Simulation summary

[HSE06 hybrid DFT] alpha-Al2O3 [R-3c], magnesium-for-aluminum substitution next to a magnesium-for-aluminum substitution (Mg_{Al}–Mg_{Al}), charge +1, spin 3/2, about C1 symmetry, nucleus: O with 3 Al at 1.86 to 2.19 Å and 1 Mg at 1.97 Å, 2.95 Å from the atom with the most spin (remark: the ground state is unsure): integrated p spin density inside the atomic PAW sphere = 0.567 electrons
[HSE06 hybrid DFT] monoclinic HfO2, hydrogen interstitial next to a sulfur-for-oxygen substitution (H_{i}–S_{O}), charge 0, spin 1/2, on the O site with 3 Hf at a mean 2.08 Å, about C1 symmetry, nucleus: O with 3 Hf at 2.05 to 2.13 Å and 1 H at 2.20 Å, 2.2 Å from the atom with the most spin (remark: this charge is never the stable one): integrated p spin density inside the atomic PAW sphere = 0.033 electrons
[HSE06 hybrid DFT] cubic Y2O3 [Ia-3], N on O's site next to a vacancy of O, charge 0, spin 1/2, about C1 symmetry, nucleus: O with 4 Y at 2.18 to 2.35 Å, 6.21 Å from the atom with the most spin: integrated p spin density inside the atomic PAW sphere = 0.006 electrons
[HSE06 hybrid DFT] wurtzite GaN [P63mc], Ca on Ga's site next to Mn on Ga's site, charge 0, spin 3/2, about Cs symmetry, nucleus: N with 1 Mn at 1.77 Å, 2 Ga at 1.97 Å and 1 Ca at 2.29 Å, 1.77 Å from the atom with the most spin: integrated p spin density inside the atomic PAW sphere = -0.090 electrons
[HSE06 hybrid DFT] h-BN, silicon-for-boron substitution next to an oxygen-for-nitrogen substitution (Si_{B}–O_{N}), at the measured lattice, charge -1, spin 1/2, about C1 symmetry, nucleus: N with 3 B at 1.42 to 1.52 Å, 3.12 Å from the atom with the most spin (remark: this charge is never the stable one): integrated p spin density inside the atomic PAW sphere = 0.012 electrons
[HSE06 hybrid DFT] β-Ga2O3 [C2/m], zinc-for-gallium substitution next to a sulfur-for-oxygen substitution (Zn_{Ga}–S_{O}), charge 0, spin 1/2, on the Ga site with 4 O at a mean 1.84 Å and the O site with 3 Ga at a mean 1.91 Å, about Cs symmetry, nucleus: O with 2 Ga at 1.81 to 1.87 Å and 1 Zn at 1.87 Å, 3.02 Å from the atom with the most spin, mean of 2 alike (remark: this charge is never the stable one): integrated p spin density inside the atomic PAW sphere = 0.032 electrons
[HSE06 hybrid DFT] Si2N2O [Cmc21], B on Si's site next to C on N's site, charge -1, spin 1/2, about C1 symmetry, nucleus: O with 2 Si at 1.62 to 1.64 Å, 2.8 Å from the atom with the most spin: integrated p spin density inside the atomic PAW sphere = 0.012 electrons
[HSE06 hybrid DFT] AlN, gold-for-aluminum substitution (Au_{Al}), charge +1, spin 3/2, about C3v symmetry, nucleus: N with 3 Al at 1.89 to 1.91 Å and 1 Au at 2.11 Å, 2.11 Å from the atom with the most spin, mean of 3 alike: integrated p spin density inside the atomic PAW sphere = 0.312 electrons